{"compound": "a-InGaZnO4 at a low density of 4.75 g/cm³", "system": "O atom (of a hydroxyl; neighbours Ga at 1.92 Å (which has 4 O), In at 2.15 Å (5 O); H at 0.973 Å; 0.97 Å from the defect) at interstitial H (charge +1; as a hydroxyl; nearest metals Ga at 2.6 Å, In at 2.8 Å, Ga at 2.9 Å, Zn at 3.0 Å and Zn at 3.4 Å), 1 eV broadening, energy scale calibrated to ZnO's measured peak", "method": "r²SCAN with a full core hole", "remark": "not checked against measurements; a learned potential made the glass", "X-ray absorption cross-section σ at O K-edge peak 1 of 2 [Mb]": 1.62, "cross section at the 2nd of 2 maxima in the O K-edge NEXAFS [Mb]": 0.46}